Computed values

Within PBE0-D3(BJ) on r²SCAN+rVV10 geometries, the reaction Si-C + HBr → Si-Br + H-C of one molecule with one Si-C bond in amorphous Si$_{42}$C$_{10}$O$_{64}$ cell representing H-free SiOC with 9 at.% C (at one 1.89 Å bond picked as typical, with the attacked Si bonded to 2 O and 2 C, and the leaving C to 4 Si at angles of 82°, 112° and 120° to the bond) (remark: the glass is a bond-switching model) is found to have a calculated E$_{LUMO}$ − E$_{HOMO}$ at Γ for the starting cell without the molecule of 6.84 eV, a calculated supercell band gap at Γ with the unreacted molecule nearby of 6.86 eV, a calculated E$_{g}$(Γ) at the transition state of 5.16 eV and a calculated Γ-point electronic gap of the cell in the reaction's final state of 5.90 eV.